Simulation summary

compound; case; functional; remark; stable charge with the Fermi level at the VBM of GaN [e]; stable charge with the Fermi level at the CBM of GaN [e]
•N≡Ga3 dangling bond with an added F, near the interface of Al2O3 on GaN(0001); 1.2 Å deep in GaN, interface 2, N-face (000-1) GaN/Al2O3; HISS; "one site in one model; shallow levels aren't counted; a lower structure may be missing; the passivant doesn't stay bonded at the defect; the defect moves or rebonds away from this site; its depth differs with its charge"; 0.00; -2
S on N's site with added H near the interface of SiO2 on the polar faces of GaN; 3.9 Å into the GaN from interface 1, the Ga face, (0001), of GaN against SiO2; TASK; "one site in one model; shallow levels aren't counted"; 2; 0.00
Ga vacancy near the pseudomorphic Al0.5Ga0.5N/GaN(0001) interface; 1.6 Å from interface 1 toward the Al0.5Ga0.5N interior, Ga-face ((0001)) GaN abutting Al0.5Ga0.5N, 4 N neighbour shell; HISS; "one site in one model; shallow levels aren't counted; the defect moves or rebonds away from this site; a broken-symmetry spin state"; 3; -3
an N vacancy near the interface of Al2SiO5 on GaN(0001); 4.1 Å into the GaN from interface 1, the Ga face, (0001), of GaN against Al2SiO5, at a site bonded to 4 Ga; HISS; "one site in one model; shallow levels aren't counted"; 3; -1
C on Ga's site with added H near the interface of Si3N4 on the polar faces of GaN; 0.5 Å deep in GaN, interface 1, Ga-face (0001) GaN/Si3N4; TASK; "one site in one model; shallow levels aren't counted; includes a wider rearrangement of the stack"; 2; -1
H-decorated N vacancy near the interface of Al0.25Ga0.75N grown pseudomorphically on GaN(0001); 1.6 Å into the Al0.25Ga0.75N from interface 2, the N face, (000-1), of GaN against Al0.25Ga0.75N; TASK; "one site in one model; shallow levels aren't counted; the passivant doesn't stay bonded at the defect"; 2; 0.00
nitrogen vacancy near the HfO2/GaN(0001) interface; 3.5 Å into the GaN from interface 2 (N-face (000-1) GaN against HfO2), site bonded to 4 Ga; HSE06; "one site in one model; shallow levels aren't counted"; 3; -1